Computed values

When the reaction MoOCl4 → MoOCl3* + Cl* on amorphous SiO2 with 4.1 F per nm² (1.45 nm² cell) is calculated with r2SCAN+rVV10 (remark: one patch of a glass that a learned potential made; the slab has a lower form), the dTS(Cl–Si) of the bond formed in the reaction is 2.28 Å, the dTS(Si–O) of the bond cleaved in the reaction is 2.25 Å and the lower bound on the imaginary frequency of the transition state is 155 cm-1.
We ran r2SCAN+rVV10 on the reaction MoCl5 → MoCl4(Cl)* + Cl* (in which the surface's Si-Cl bond parts, with what it took from the surface in brackets) on β-Si3N4(0001) surface with 6.0 Cl atoms and 6.0 NH groups per nm² (1.50 nm² cell) and found that its dTS(Cl–Si) of the bond formed in the reaction is 2.72 Å, its dTS(Si–Cl) of the bond cleaved in the reaction is 2.94 Å, its lower bound on the imaginary frequency of the transition state is 122 cm-1 and its ZPE correction to the transition-state energy, relative to the separated reactants is 0.01 eV.